Computed values

thallium indium bromide Tl4InBr5 (I4/m, no. 87), (110) face, 14.6 Å film by SCAN+rVV10 => CBM depth below vacuum 2.9 eV